Calculated properties

compound	system	method	remark	Hf 4f7/2 binding energy (referenced to the vacuum level of the adsorbate-free surface, calibrated to one measured line) [eV]
bare monoclinic HfO2(001)	surface Hf atom (bonded to 5 O, and to O of the adsorbate; 0.8 Å below the adsorbate-free surface's top heavy atom) beside intact adsorbed N2O, coverage 0.95 per nm²	r2SCAN ΔSCF on r2SCAN+rVV10 geometries	its lab check passed, but had no case like this; the surface is metastable, as it has a lower form; its calibration, in a metal, may not carry over; less sure for a transition metal in a compound	22.18